Calculated properties

1. Zr3Ti (P6_3/mmc, #194): DFT-r2SCAN resistivity times mean free path along worst axis 16.5 ×10⁻¹⁶ Ω m²
2. ScAgAu2Al2 (P-3m1, #164): DFT-r2SCAN resistivity times mean free path along worst axis 12.0 ×10⁻¹⁶ Ω m²
3. Sr2Pt4Al3 (Cmce): DFT-r2SCAN resistivity times mean free path along worst axis 24.6 ×10⁻¹⁶ Ω m²
4. LiCeSn2 (Cmcm, #63): DFT-r2SCAN resistivity times mean free path along worst axis 132 ×10⁻¹⁶ Ω m²
5. Ag5BiSe5 (C2/m, #12): DFT-r2SCAN resistivity times mean free path along worst axis 39.5 ×10⁻¹⁶ Ω m²
6. Sr2NiGa2 (C2/m, #12): DFT-r2SCAN resistivity times mean free path along worst axis 46.6 ×10⁻¹⁶ Ω m²
7. SrCa8Rh2 (C2/m, #12): DFT-r2SCAN resistivity times mean free path along worst axis 35.6 ×10⁻¹⁶ Ω m²
8. CeHf3N4 (R-3m, #166): DFT-r2SCAN resistivity times mean free path along worst axis 13.1 ×10⁻¹⁶ Ω m²
9. GeTeSe (Immm, #71): r2SCAN+rVV10 resistivity times mean free path along worst axis 102 ×10⁻¹⁶ Ω m²
10. ZnCrN2 (Pna2_1, #33): DFT-r2SCAN resistivity times mean free path along worst axis 300 ×10⁻¹⁶ Ω m², spin polarisation of current 100 %
11. TaPd2Cu2 (C2/m): DFT-r2SCAN resistivity times mean free path along worst axis 41.5 ×10⁻¹⁶ Ω m²
12. Ir4Zn5Ga (C2/m, #12): DFT-r2SCAN resistivity times mean free path along worst axis 21.8 ×10⁻¹⁶ Ω m²
13. Ti6GeTe2 (P-62m, #189): DFT-r2SCAN resistivity times mean free path along worst axis 43.8 ×10⁻¹⁶ Ω m², spin polarisation of current 10 %
14. NiPd2 (I4/mmm, #139): DFT-r2SCAN resistivity times mean free path along worst axis 9.08 ×10⁻¹⁶ Ω m², spin polarisation of current 14 %
15. Ag4Au7Al (P-3m1, #164): DFT-r2SCAN resistivity times mean free path along worst axis 15.2 ×10⁻¹⁶ Ω m²
16. Sr2PdZn4Ge3 (P-4m2, #115): DFT-r2SCAN resistivity times mean free path along worst axis 38.4 ×10⁻¹⁶ Ω m²
17. HfCu2Zn3 (P6_3/mmc, #194): DFT-r2SCAN resistivity times mean free path along worst axis 19.4 ×10⁻¹⁶ Ω m²
18. Ca3Pd2Si4 (C2/m): DFT-r2SCAN resistivity times mean free path along worst axis 56.8 ×10⁻¹⁶ Ω m²
19. WCrB (Pnma, #62): DFT-r2SCAN resistivity times mean free path along worst axis 11.3 ×10⁻¹⁶ Ω m²
20. Hf4FeGa3 (Pmm2, #25): DFT-r2SCAN resistivity times mean free path along worst axis 46.3 ×10⁻¹⁶ Ω m²
21. CaLa3Ge2 (Pmc2_1, #26): DFT-r2SCAN resistivity times mean free path along worst axis 108 ×10⁻¹⁶ Ω m², spin polarisation of current 33 %
22. CaInGa (P6_3mc, #186): DFT-r2SCAN resistivity times mean free path along worst axis 161 ×10⁻¹⁶ Ω m²
23. Mg7In3 (C2/m, #12): DFT-r2SCAN resistivity times mean free path along worst axis 12.0 ×10⁻¹⁶ Ω m²
24. LaGaSnGe (Pmmm): DFT-r2SCAN resistivity times mean free path along worst axis 15.2 ×10⁻¹⁶ Ω m²